Calculated properties

Crystal; Space group; Case; Method; Remark; Result
amorphous InGaZnO4; -; reaction Zn-O + H2 → Zn-H + H-O of one molecule with one Zn-O bond, at one 1.99 Å bond picked for a low product, with the attacked Zn bonded to 4 O, and the leaving O to 1 Ga, 1 Zn and 1 In at angles of 100° and 116° to the bond; transition-state theory on r2SCAN+rVV10; "not checked against measurements; a learned potential made the glass; other bonds change too; the search is unsure in glasses with a metal; reducing the cations instead may be far more favourable; includes a lasting rearrangement of the glass; no tunnelling or back reaction"; "log10 of the rate per bond in s⁻¹ (in equilibrium with the gas at 1 bar, 400 °C) -2.8; log10 of the rate per bond in s⁻¹ (in equilibrium with the gas at 1 bar, 900 °C) 1.6"
bare W(110); -; N atom (bonded to 2 N, and to W of the surface) of intact adsorbed benzotriazole, coverage 0.88 per nm²; RPBE ΔSCF on r2SCAN+rVV10 geometries; its lab check passed, but had no case like this; core-level N 1s binding energy (from the Fermi level, calibrated to one measured line) 399.13 eV
Sn atom inserted into amorphous ZrO2; -; mean over cells' lowest sites; HSE06 on r2SCAN geometries; "not checked against measurements; a learned potential made the glass"; transition level above valence band (+2/0) 4.10 eV
α-Al2O3; -; complex formed by a Ge-on-Al substitution and a C-on-O substitution, charge 0, spin 1/2, about C1 symmetry, nucleus: Al with 5 O at 1.85 to 2.03 Å and 1 C at 2.00 Å, 2.0 Å from the atom with the most spin; PBEsol on HSE06 geometries; -; "quadrupole coupling eQVzz/h of ²⁷Al -10.5 MHz; net spin on the atom (in its Voronoi cell) 0.021 electrons"
4H-SiC; P63mc; Nb-on-Si substitution, 4H polytype, charge -1, spin 1, on the quasi-cubic site of Si, about C3v symmetry, nucleus: Si with 4 C at 1.84 to 1.92 Å, 2.9 Å from the atom with the most spin, mean of 3 alike; r2SCAN on HSE06 geometries; the isotropic part lacks core polarization; "isotropic ²⁹Si hyperfine coupling a -26.9 MHz; axial ²⁹Si hyperfine coupling b (A∥ = a + 2b) -0.60 MHz"
a Ga dangling bond (backed by three N) with added SH near the interface of Al2O3 on Al0.25Ga0.75N(0001); -; 0.8 Å into the Al0.25Ga0.75N from interface 1, the Ga face, (0001), of Al0.25Ga0.75N against Al2O3; HISS; "one site in one model; a lower structure may be missing; the passivant also bonds to other atoms; the passivant doesn't stay bonded at the defect; the defect moves or rebonds away from this site; a nearby site is lower; a lower state of another sort isn't counted; its depth differs with its charge; the same calculation in HSE06 missed its lab check"; "transition level above valence band of Al0.25Ga0.75N (+2/+1) 1.11 eV; transition level above valence band of Al0.25Ga0.75N (+1/0) 1.83 eV"
hexagonal La2O3; P-3m1; Fe-on-La substitution, net spin 6 μB at charge +3 and 7 μB at charge +2, in a metastable form at charge +3; HSE06 + one-dimensional multiphonon theory; "the same atoms are lower as another defect; may be a broken-symmetry spin state; the host also self-traps holes; such values missed their lab check badly, and real capture can be far faster"; "direct multiphonon capture cross-section at 300 K (hole capture at charge +2) 2e-19 cm²; direct multiphonon capture cross-section at 150 K (hole capture at charge +2) 7.8e-21 cm²; direct multiphonon capture cross-section at 450 K (hole capture at charge +2) 9e-19 cm²; direct multiphonon capture coefficient at 300 K (hole capture at charge +2) 1.6e-12 cm³/s; activation energy of the capture cross-section near 300 K (hole capture at charge +2) 0.11 eV"
amorphous oxide with a metal composition of In:Ga:Zn = 3:1:2; -; "Zn atom (bonded to 4 O; 3.83 Å from the defect) at interstitial H (charge +1; as a hydroxyl; nearest metals In at 2.5 Å, Ga at 2.5 Å, In at 2.6 Å, In at 2.7 Å and Zn at 2.8 Å)"; LAK on r2SCAN geometries; "such values missed their lab check; a learned potential made the glass; the sign means little, as η is near 1"; quadrupole coupling C_Q of ⁶⁷Zn -18.7 MHz
breaking of the Ge-Si bond in a cluster model of SiGe, Ge(SiH3)(OH)2-SiH3, on reaction with OH⁻ in the aqueous phase; -; no further explicit waters, etchant at 1 mol/L, associative path; ωB97M-V/SMD//B3LYP-D4; "this method missed its lab check; with so few waters the separated reactants lie too high, so the etchant seems too reactive"; electronic energy of the product complex relative to the separated reactants -77.1 kJ/mol
Mo; Im-3m; Bi solute atom at the (110) surface, unreconstructed, with the step along [1-11], on the vicinal (5 4 -1) surface with terraces 11.5 Å wide, one Bi per 8.1 Å of step, with Bi in place of a step-edge Mo atom; PBEsol; converged only to about 0.04 eV; change in the work function from the clean surface's -0.05 eV
thermal ALD of Ru on Ru(0001) using Ru(CO)5 and HCOOH; -; doses: 10 Pa for 2 s then 100 Pa for 10 s, with 5 s purges; a mean-field microkinetic model on rev-vdW-DF2 (worse than guessing on published processes); "this model missed its lab check; the model has no sink for the precursor's carbon, so any that stays limits growth; unlimited, CVD-like growth from an endless supply of gas, with solid C favoured"; "net Ru growth per cycle (100 °C) 3.2 atoms/nm²; net Ru growth per cycle (200 °C) 1500 atoms/nm²"
o-HfO2; Pca21; W-on-Hf substitution, net spin 3 μB at charge -1 and 2 μB at charge -2; DD-r2SCAN + one-dimensional multiphonon theory with HSE06 coupling; "one charge is never the lowest (negative U); from an extrapolated curve; such values missed their lab check badly, and real capture can be far faster"; direct multiphonon capture cross-section at 300 K (electron capture at charge -1) 2.2e-16 cm²
ZnO; -; Mo-on-Zn substitution, charge +2, spin 1, about C3v symmetry, nucleus: Zn with 4 O at 1.92 to 2.13 Å, 3.05 Å from the atom with the most spin, mean of 3 alike; PBEsol on HSE06 geometries; the isotropic part lacks core polarization; "isotropic ⁶⁷Zn hyperfine coupling a 15.8 MHz; axial ⁶⁷Zn hyperfine coupling b (A∥ = a + 2b) 0.26 MHz"
a single Ni adatom on bare InP(110); -; -; transition-state theory on rev-vdW-DF2 with r2SCAN+rVV10's prefactor; "the same calculation in r2SCAN+rVV10 missed its lab check on barriers; the adatom is metastable, as it's lower once it enters or rearranges the surface; it lies within the top layers, so is no ordinary adatom"; "rate per path of hopping in the second easiest direction (25 °C) 6.4e-11 s⁻¹; rate per path of hopping in the second easiest direction (100 °C) 2.2e-06 s⁻¹; rate per path of hopping in the second easiest direction (250 °C) 0.32 s⁻¹; rate per path of hopping in the second easiest direction (400 °C) 230 s⁻¹"
TaN(100) (cubic, clean, distorted); -; "surface Ta atom (bonded to 5 N, and to Sn of the adsorbate; 0.6 Å below the adsorbate-free surface's top heavy atom) beside reacted SnCl4 (split into Cl2Sn (on Ta) and 2 × Cl (on Ta)), coverage 0.65 per nm²"; r2SCAN on r2SCAN+rVV10 geometries; "the thin slab distorts; the surface is metastable, as it has a lower form; other products may be lower"; "Bader charge of Ta (ground state) 1.66 e; Bader charge of Ta (with the core hole, counting its charge) 1.12 e"
amorphous indium-gallium oxide (3:1 In:Ga); -; "O atom (bonded to 1 In and 3 Ga; 3.38 Å from the defect) at an O vacancy (charge +2; the missing O was bonded to 3 In and 1 Ga; nearest metals In at 2.0 Å, In at 2.0 Å, Ga at 2.2 Å, In at 2.6 Å and Ga at 3.7 Å)"; LAK on r2SCAN geometries; "such values missed their lab check; a learned potential made the glass"; quadrupole coupling C_Q of ¹⁷O 2.76 MHz
amorphous SiO2 with 2.1 OSiMe3 and 2.1 OH per nm²; -; "surface O atom (bonded to Si; accepting an H bond from O; 3.5 Å below the adsorbate-free surface's top heavy atom) beside reacted 1,3-dimethylimidazol-2-ylidene (turned into C5H9N2 (with H from the slab, with no bond to the surface)), coverage 0.69 per nm²"; r2SCAN ΔSCF on r2SCAN+rVV10 geometries; "its lab check passed, but had no case like this; one small patch, and a learned potential made the glass; the surface is metastable, as it has a lower form; other products may be lower"; "core-level O 1s binding energy (from the vacuum level of the adsorbate-free surface, calibrated to one measured line) 534.73 eV; core-level O 1s binding-energy shift (relative to the substrate's own line) -2.85 eV; initial-state part of the O 1s shift (relative to the substrate's own line) -2.45 eV; final-state (screening) part of the O 1s shift (relative to the substrate's own line) -0.40 eV"
SiH4 on the Si-terminated (10-12) surface of TaSi2 precovered with 17.7 Ta/nm²; -; 1.53 nm² cell; rev-vdW-DF2; "an adsorbed state may be short-lived; it may split as it lands; the layer has a lower arrangement that the search missed"; "net Bader charge on the adsorbate -1.05 e; work function change on adsorption 0.07 eV; highest harmonic wavenumber of the adsorbate 2143 cm-1"
amorphous Ga-Zn oxide (Ga:Zn = 5:1); -; "O atom (bonded to 2 Ga and 1 Zn; 3.82 Å from the defect) at interstitial H (charge -1; as H on metal; nearest metals Ga at 1.5 Å, Zn at 2.1 Å, Ga at 2.5 Å, Ga at 2.8 Å and Ga at 2.9 Å)"; r²SCAN; "such values missed their lab check; a learned potential made the glass; usually not the lowest form at this charge"; "quadrupole coupling C_Q of ¹⁷O 6.30 MHz; field-gradient asymmetry η 0.50"
borosilicate glass with a 4:15 molar ratio of boron to silicon (model composition Si30B8O72); -; one triplet O2 molecule, at one cell's bottleneck, in a ring of 7 Si, 3 B and 10 O atoms, centred 2.49 Å from the nearest atom of the undisturbed glass, closest contact O to O 2.65 Å; r2SCAN on r2SCAN+rVV10 geometries; "not checked against measurements; the glass is a bond-switching model; the search can miss sites where the gas takes an electron or reacts"; "barrier to permeation (highest point of the easiest path through the glass, relative to the free gas) 0.34 eV; barrier to diffusion (highest point of the easiest path through the glass, relative to the lowest site) 0.45 eV"
bare Re(0001) facet; -; reaction CoCp(CO)2 → Co(C5H5)(CO)* + CO* (dissociative adsorption), 1.05 nm² cell; r2SCAN+rVV10; "this method missed its lab check on barriers; no saddle was found; the barrier from the intact adsorbed state is unknown"; activation barrier (from the start of the path) 0.00 eV
the aqueous cleavage of the Zn-O bond of Zn(OH)(H2O)2-OGa(OH)2(H2O) (a cluster model of an oxide of In, Ga, Zn or Sn, such as IGZO or ITO) by HF2⁻; -; 3 further explicit waters, etchant at 1 mol/L, a path on which the metal first binds the new group; ωB97M-V/C-PCM//B3LYP-D4; "this method missed its lab check; another path, with a much lower barrier, may be taken instead; rough, as its top isn't a saddle; the metal has fewer neighbors than in many solids, so may react far more easily than its film; the metal may hold too few waters; ωB97M-V's barriers on metals are below measured ones; forms with a further bridge, which can be much lower, were left out"; "Gibbs energy barrier at 25 °C (largest rise from the reactants or any minimum reached first) 23.4 kJ/mol; log10 of the Eyring rate per bond in s⁻¹ (25 °C, 1 mol/L of etchant) 8.7"
bare (111)-oriented iridium surface; -; ordered monolayer of the phosphonic acid C6H6F9O3P (R-PO(OH)2 → RPO3H* + ½ H2, R = 1H,1H,2H,2H-perfluorohexyl), 2.62 molecules per nm², 1 per cell; BEEF-vdW on rev-vdW-DF2 geometries; "not checked against measurements; a thicker slab probably binds a little more strongly"; reaction energy per molecule (from the uncoated surface and the gas, negative if favourable) -1.18 eV
OH-terminated Si(111); -; one impact of a neutral 25 eV Ar atom, incident along the normal, aimed at a point 0.1 Å from the highest Si atom, on a line that passes 0.70 Å from H 2.1 Å above the top and 0.18 Å from O 1.7 Å above the top, slab at 0 K, at the moment of the greatest force on the projectile; r²SCAN; "not checked against measurements; one trajectory, not a mean"; potential energy (relative to the slab at rest and the projectile far away) 11.01 eV
GaN(0001), with OH on three in four of the top Ga atoms and H2O on the rest; -; recoil ejection of Ga(OH) from the surface, kick along the outward normal to the group Ga(OH) as a whole, which has 3 Ga-N bonds to the surface and whose Ga lies 2.34 Å below the highest atom, 1.05 nm² cell at 0 K; r2SCAN+rVV10 on r2SCAN geometries; not checked against measurements; frozen-atom removal energy (to take neutral Ga(OH) far away with every atom frozen) 7.64 eV
GaAs; -; complex formed by a H interstitial defect and an O-on-As substitution, net spin 0 μB at charge +2 and 1 μB at charge +1; HISS; "one charge is never the lowest (negative U); other motions may carry the capture; one vibration describes it poorly; such barriers missed their lab check, and real ones can be far lower"; Marcus capture barrier (electron capture at charge +2) 0.06 eV
the product complex of the gas-phase ligand exchange NiCl2 + Zn(C2H5)2 → Ni(C2H5)Cl + Zn(C2H5)Cl; -; triplet; PBE0-D3(BJ)//ωB97X-D3(BJ); not checked against measurements; enthalpy at 298 K relative to the separated reactants -139.3 kJ/mol
the product complex of the gas-phase ligand exchange PtCl2(CO)2 + In(CH3)3 → Pt(CH3)Cl(CO)2 + In(CH3)2Cl; -; singlet; ωB97X-D3(BJ); -; "In-Cl distance (bond that the reaction forms) 2.43 Å; In-Cl Mayer bond order (bond that the reaction forms) 0.71"
amorphous oxide with a metal composition of In:Ga:Zn = 3:1:1; -; "Zn atom (neighbours O at 1.90, 1.92 and 2.04 Å; H at 1.76 Å; nearest metal In at 3.03 Å; 1.71 Å from the defect) at an O vacancy holding one H (charge +1; as H on metal; the missing O was bonded to 2 In and 2 Zn; nearest metals Zn at 1.7 Å, Zn at 1.8 Å, In at 2.5 Å, In at 2.7 Å and Zn at 3.6 Å)"; HSE06 on r2SCAN geometries; "such values missed their lab check; a learned potential made the glass"; "quadrupole coupling C_Q of ⁶⁷Zn -23.4 MHz; field-gradient asymmetry η 0.77"
rutile SnO2; P42/mnm; Pd on Sn's site, charge +1, spin 1/2, about C2v symmetry, nucleus: O with 1 Pd at 1.95 Å and 2 Sn at 2.10 Å, 3.9 Å from the atom with the most spin; HSE06; -; "principal ¹⁷O hyperfine value (smallest in size) 5.76 MHz; principal ¹⁷O hyperfine value (middle in size) 11.8 MHz; principal ¹⁷O hyperfine value (largest in size) -18.8 MHz; core-polarization part of the isotropic ¹⁷O hyperfine coupling 5.20 MHz"
monoclinic (P21/c) ZrO2 with Mg on 6.25% of the cation sites and Mo on 6.25% of the cation sites; -; stress-free, one quasi-random Zr28Mg2Mo2O64 cell; r2SCAN+rVV10; -; "mean Bader charge of Mg 1.77 e; mean Bader charge of Zr 2.68 e; mean Bader charge of Mo 2.86 e; mean Bader charge of O -1.32 e"
layered hexagonal (held flat) AlN with Mg on 25% of the cation sites and Zr on 25% of the cation sites, with the dopants confined to every second basal plane; -; stress-free, Al24Mg12Zr12N48 cell; HSE06 on r2SCAN+rVV10 geometries; this method missed its lab check; calculated band gap (counting any defect levels) 2.73 eV